Pb2ZrO2Se2 (I4/mmm) / GGA-PBEsol / energy of formation: -1.59 eV per atom
AsSbSeTe2 (R3m) / r²SCAN+rVV10 (remark: doubtful: it includes the strain energy of another functional's geometry) / energy of formation: -0.08 eV per atom
CS2 (Pnma) / rVV10 / energy of formation: 0.13 eV per atom
BaSnCu2P2 (P-3m1) / OFR2 / energy of formation: -0.39 eV per atom
TaTiN (P4/nmm) / LAK / energy of formation: -0.83 eV per atom
Zr4InSiC2 (P-6m2) / WC / energy of formation: -0.83 eV per atom
TaNiGa (P-62m) / LDA (remark: doubtful: it includes the strain energy of another functional's geometry) / energy of formation: -0.37 eV per atom
Ti6Ga2N (Fm-3m) / MACE-MPA-0 (machine-learned potential) / energy of formation: -0.71 eV per atom
Sr2CoZnO2Te2 (P3m1) / LDA (remark: doubtful: it includes the strain energy of another functional's geometry) / energy of formation: -1.55 eV per atom
Ti2Co3Al (R-3m) / r²SCAN / energy of formation: -0.30 eV per atom
Mn4FePt3 (Pmmm) / GGA-PBEsol / energy of formation: -0.10 eV per atom
C6H8Al2O4 (P-1) / rVV10 / energy of formation: -0.85 eV per atom
CuIrCoSn (F-43m) / RPA@PBEsol (remark: doubtful: it includes the strain energy of another functional's geometry) / energy of formation: -0.01 eV per atom
BaAgAsO4 (P-42c) / LAK / energy of formation: -1.79 eV per atom
PN2Cl5 (P1) / PBEsol+D3 (remark: doubtful: it includes the strain energy of another functional's geometry) / energy of formation: -0.55 eV per atom
Mo7Ni (Im-3m) / HSE / energy of formation: 0.14 eV per atom